DFT results

Q: What does PBEsol give for MoW3O12 (space group No. 99) (+0.75% (001) biaxial strain) (remark: doubtful)?
A: The E_strained − E_unstrained is 2.044 meV atom⁻¹.